{"formula": "Li2SnS3", "sg": "C2/c, monoclinic", "xc": "DFT (r2SCAN)", "static dielectric constant": 21.1}
{"formula": "Bi6ZnO8(SO4)2", "sg": "C2", "xc": "DFT (r2SCAN)", "remark": "signs depend on the cell's orientation", "Pockels coefficient (r32) [pm/V]": 2.09, "Pockels coefficient (r43) [pm/V]": 1.66, "Pockels coefficient (r22) [pm/V]": 1.40, "Pockels coefficient (r61) [pm/V]": 0.59, "Pockels coefficient (r52) [pm/V]": -0.27, "Pockels coefficient (r63) [pm/V]": 0.19}
{"formula": "SrAl2S4 (strontium thioaluminate)", "sg": "Cccm, orthorhombic", "xc": "DFT (r2SCAN)", "formation energy [eV/atom]": -1.69}
{"formula": "MnGa2O4 (manganese gallate)", "sg": "I-4, tetragonal", "case": "for T = 600 K", "xc": "r²SCAN+U", "lattice thermal conductivity within one 100 nm grain (a) [W/(m K)]": 4.2, "lattice thermal conductivity within one 100 nm grain (b) [W/(m K)]": 4.2, "lattice thermal conductivity within one 100 nm grain (c) [W/(m K)]": 5.6}
{"formula": "CsMoO2(NO3)3", "sg": "C2", "xc": "DFT (r2SCAN)", "static dielectric constant": 5.7}
{"formula": "PtSi (platinum silicide)", "sg": "I4/mcm, tetragonal", "xc": "PBEsol with spin–orbit coupling", "phonon energy below which half of the resistivity at 77 K lies [meV]": 9.0}
{"formula": "BaSrCaWO6", "sg": "P-1, triclinic", "case": "free holes", "xc": "HSE06 with spin–orbit coupling", "remark": "The holes are so heavy that they may hop rather than move in bands, which the calculation assumes", "Seebeck coefficient at 300 K (doping 1e+18 per cm³) [μV/K]": 802, "Seebeck coefficient at 300 K (doping 1e+19 per cm³) [μV/K]": 604, "Seebeck coefficient at 300 K (doping 1e+20 per cm³) [μV/K]": 406, "Seebeck coefficient at 300 K (doping 1e+21 per cm³) [μV/K]": 210}
{"formula": "LaY7O12", "sg": "I2_12_12_1, orthorhombic", "case": "free holes", "xc": "r²SCAN with spin–orbit coupling", "Seebeck coefficient at 900 K (doping 1e+18 per cm³) [μV/K]": 771, "Seebeck coefficient at 900 K (doping 1e+19 per cm³) [μV/K]": 573, "Seebeck coefficient at 900 K (doping 1e+20 per cm³) [μV/K]": 375, "Seebeck coefficient at 900 K (doping 1e+21 per cm³) [μV/K]": 180}